First-principles data

Al$_{0.67}$Sc$_{0.33}$N:B (8.33 cat%), layered hexagonal structure with the layers fixed flat, ε$_{xx}$ = ε$_{yy}$ = +3% referred to the wurtzite phase's (0001) plane, one SQS realization, Al$_{28}$Sc$_{16}$B$_{4}$N$_{48}$
functional: r²SCAN
remark: not checked against measurements
energy relative to the wz film: 125.0 meV per formula unit